Calculated properties

With r2SCAN, we obtain for a (102)-oriented surface of AgSc3S (Pnma, orthorhombic) a surface energy per unit area of 1.21 J m-2.

With PBEsol, we obtain for a (201)-oriented surface of InAuTi6 (Pm-3, cubic) a surface energy per unit area of 2.19 J m-2.

Calculations on a (110)-oriented surface of Sr8P5I (I-4, tetragonal) with r2SCAN+rVV10 yield a surface energy per unit area of 0.73 J m-2.

With r2SCAN, we obtain for the (10-10) surface of Li7In2 (P-3m1) (remark: perhaps lowered by a distortion) a surface energy per unit area of 0.60 J m-2.

With r2SCAN, we obtain for a (100)-oriented surface of Ga5PtY (P4/mmm, tetragonal) a surface energy per unit area of 0.91 J m-2.

With r2SCAN, we obtain for a (101)-oriented surface of ω-Al7Cu2Ir a surface energy per unit area of 1.39 J m-2.

With r2SCAN, we obtain for a (21-1)-oriented surface of SiAsN3 (P21, monoclinic) (remark: may be polar) a surface energy per unit area of 1.60 J m-2.

Calculations on the (110) surface of MgHgSe2 (I-42d) with r2SCAN+rVV10 yield a surface energy per unit area of 0.45 J m-2.

With r2SCAN, we obtain for a (311)-oriented surface of AgCu4Zr (F-43m, cubic) a surface energy per unit area of 1.83 J m-2.

Calculations on a (210)-oriented surface of RhMn8 (I4/mmm, tetragonal) with r2SCAN yield a surface energy per unit area of 2.04 J m-2.

Calculations on a (100)-oriented surface of Pt6UEr (P4/mmm, tetragonal) with r2SCAN+rVV10 yield a surface energy per unit area of 2.27 J m-2.

Calculations on a (0001)-oriented surface of Al2ZnS4 (P-3m1, trigonal) with r2SCAN+rVV10 yield a surface energy per unit area of 0.12 J m-2.

Calculations on a (001)-oriented surface of Ag2BaTlTe4 (I4mm, tetragonal) with r2SCAN+rVV10 yield a surface energy per unit area of 0.31 J m-2.

With r2SCAN+rVV10, we obtain for the (100) surface of MgBe2Te3 (Cmc21) a surface energy per unit area of 0.44 J m-2.

Calculations on a (110)-oriented surface of CoHoGe3 (Cmmm, orthorhombic) (without spin polarization) with r2SCAN yield a surface energy per unit area of 1.32 J m-2.

With r2SCAN, we obtain for a (001)-oriented surface of Ta3KO8 (P21/c, monoclinic) a surface energy per unit area of 0.54 J m-2.

With r2SCAN+rVV10, we obtain for a (111)-oriented surface of Tl2Se2S (Cmc21, orthorhombic) (remark: perhaps lowered by a distortion) a surface energy per unit area of 0.31 J m-2.

Calculations on a (001)-oriented surface of Ga3Fe3Tc2 (Immm, orthorhombic) with r2SCAN yield a surface energy per unit area of 1.41 J m-2.

With r2SCAN+rVV10, we obtain for the (111) surface of In3Se4 (I-42m) a surface energy per unit area of 0.28 J m-2.

With r2SCAN, we obtain for a (110)-oriented surface of AlHf4P (P4/mcc, tetragonal) a surface energy per unit area of 2.40 J m-2.

Calculations on a (11-21)-oriented surface of ZnOHCl (P63mc, hexagonal) with r2SCAN+rVV10 yield a surface energy per unit area of 0.45 J m-2.

With r2SCAN+rVV10, we obtain for the (10-12) surface of Sc2CoCuSn2 (P3m1) a surface energy per unit area of 1.39 J m-2.

With r2SCAN, we obtain for a (110)-oriented surface of Ga4Sr3O9 (Cmm2, orthorhombic) a surface energy per unit area of 1.28 J m-2.

With r2SCAN+rVV10, we obtain for a (132)-oriented surface of Be2CdSe3 (Fdd2, orthorhombic) a surface energy per unit area of 0.56 J m-2.